Simulation summary

crystal; space group; case; functional; remark; result
K2NiF4-type Ca2SiO4; I4/mmm; (100) surface, 3.6 Å film; HSE06; -; "mean distance to the nearest neighbour 1.903 Å; distance between the film's outermost nuclei 2.705 Å; shortest distance between two atoms 1.705 Å"
Ga4BP4Sb; R3m; -; r2SCAN+D4; -; density of states within about 0.2 eV of the Fermi level 0.092 states/eV per atom
tetragonal Zr₄YN₄; I4/m; O_N defect, 1 in 16; r2SCAN; -; "lattice constant a 7.424 Å; lattice constant c 4.570 Å; mean distance from the doped site to its 6 nearest neighbours 2.359 Å; change in volume per atom -0.099 %"
YbPb; P4/mmm; (110) surface, 12.5 Å film; MVS; doubtful; density of states within about 0.2 eV of the Fermi level 0.406 states/eV per atom
monoclinic Ga₂In₃Sc₃N₈; P2/m; V_In× defect (site 2 of 2), 32-atom cell; r2SCAN; -; "mean outward shift of the defect site's first shell of neighbours 0.132 Å; largest shift of a host atom 0.192 Å"
tetragonal Al₂CuNi₂Pt; P4mm; -; r2SCAN-L; -; density of states within about 0.2 eV of the Fermi level 0.477 states/eV per atom
orthorhombic Y₂Ge₃; Immm; -; r2SCAN; -; theoretical band gap 0.00 eV
YB2C2; P4/mbm; neutral Y vacancy, 40-atom cell, from the pure elements; PBEsol; -; defect formation energy 3.76 eV
MgTiCuIn; P4mm; (110) surface, 6.4 Å film; r2SCAN; -; density of states within about 0.2 eV of the Fermi level 0.919 states/eV per atom
hexagonal InIrHf; P6̄2m; V_Hf× defect, 27-atom cell, from the pure elements; r2SCAN; -; defect formation energy 3.28 eV
L12 Pt₃Ti; Pm3̄m; (311)-oriented surface, 7.1 Å film; r2SCAN+SOC; -; theoretical band gap 0.00 eV
orthorhombic Sn₅In₂; Immm; (100)-oriented surface, 8.4 Å film; PBEsol; doubtful: the cell's symmetry or starting geometry may have kept it from a lower structure; distance between the film's outermost nuclei 6.968 Å
rhombohedral LaLuO₂; R3̄m; -; HSE06; doubtful: it includes the strain energy of another functional's geometry; energy of formation -2.93 eV per atom
NbGaF6; R-3; -; MS1; -; "theoretical widest gap near the Fermi level 3.364 eV; theoretical gap between filled and empty levels 3.364 eV"
tetragonal CoV₈; I4/mmm; -; HSE06; -; density of states within about 0.4 eV of the Fermi level 0.839 states/eV per atom
cobaltite (CoAsS); -; (010)-oriented surface, 16.5 Å film; r2SCAN+rVV10; -; ionization potential 5.12 eV
tetragonal FeNb₂B₂; P4/mbm; Ru_Fe defect, 1 in 6; r2SCAN; -; substitution energy -0.33 eV
ScPtGa; Pnma; (010) surface, 4.3 Å film; HISS+SOC; -; density of states within about 0.2 eV of the Fermi level 0.520 states/eV per atom
hexagonal Y₃CBi; P6₃/mmc; (101̄0)-oriented surface, 5.8 Å film; PBEsol; -; work function 3.52 eV
orthorhombic AlAuCaSr; Amm2; (110)-oriented surface, 10.9 Å film; LDA; doubtful: it includes the strain energy of another functional's geometry; surface energy 0.73 J/m²
VWO5; P4/n; -; HSE06; -; largest spin moment on one atom 1.011 μB
tetragonal Nb₂CuSb₃; P4̄m2; -; PET-OMAD-S (machine-learned potential); -; volume 19.3 Å³ per atom
orthorhombic AlCsH₂; Cmcm; (100)-oriented surface, 14.8 Å film; r2SCAN; -; surface energy 0.36 J/m²
monoclinic AcCN₂F; P2₁/m; (010)-oriented surface, 12.3 Å film; PBEsol; -; ionization potential 4.61 eV